Calculated properties

formula; symmetry; case; method; remark; result
Ni5Ge; C2/m; -; DFT (PBEsol); -; formation enthalpy -0.20 eV atom⁻¹
C16F8I2; P2_1/c; at 8 GPa; r2SCAN+D3(BJ); doubtful; directional harmonic mean hole mass ⟨1/m_h*⟩⁻¹ 1.552 m0
SrY4Ag5; P4/mmm; -; HSE06 hybrid DFT; doubtful; density of states within about 0.2 eV of the Fermi energy 0.559 states/eV per atom
SbNO; I2_12_12_1; -; r2SCAN-L; -; volume per atom 19.6 A^3/atom
Sr4Rh2Au2CN; I4/mmm; -; MACE-MPA-0 (machine-learned potential); -; bulk modulus B_0 53 GPa
K2HfHF5; Amm2; at 4 GPa; DFT (PBEsol); -; volume per atom 12.4 A^3/atom
SrTi3O7; P2_1/m; -2% uniaxial strain along [100]; DFT (PBEsol); -; average electron effective mass 1.68 m0
BaNiO3 (barium nickelate); Pm-3m; -; DFT (PBEsol); -; formation enthalpy -1.53 eV atom⁻¹
MoMnFeZn; F-43m; -; rVV10; doubtful: it includes the strain energy of another functional's geometry; formation enthalpy 0.12 eV atom⁻¹
GeBi2Sb2Te7; P-3m1; -; rev-vdW-DF2; doubtful: the gap is so narrow that the bands may be inverted; average electron effective mass 0.10 m0
Ta2Mo3; C2/m; -; MACE-MPA-0 (machine-learned potential); -; minimum optical phonon frequency ω_min at the Γ point (imaginary modes negative) 128.7 cm⁻¹
V3CrC4; P4/mmm; -; mBEEF; -; density of states within about 0.2 eV of the Fermi energy 0.606 states/eV per atom
Y2CuAl; P4/mmm; -; DFT (PBEsol); without LO-TO splitting; maximum zone-center phonon frequency (no LO-TO splitting) 250 cm⁻¹
MnGe (manganese monogermanide); P6/mmm; spins ferromagnetic; DFT-LDA; -; formation enthalpy -0.13 eV atom⁻¹
Be2Hf; P6/mmm; -; LAK; -; "density of states within about 0.2 eV of the Fermi energy 0.464 states/eV per atom; ⟨v_F⟩ 6.025 10⁵ m/s"
C9H3BCl4F2N2; P-1; at 3 GPa; HISS; -; "theoretical lowest direct band-gap energy E_dir 2.224 eV; directional harmonic mean hole mass ⟨1/m_h*⟩⁻¹ 1.986 m0"